Simulation summary

Sc4YAlN6 (C2/m) | SevenNet-l3i5 (machine-learned potential) (remark: without LO-TO splitting) | highest zone-center phonon frequency: 677 cm⁻¹
CdZn2Te3 (C222_1), biaxially strained by +2.25% in the (100) plane | GLLB-SC | hole mass (harmonic mean over directions): 0.212 m_e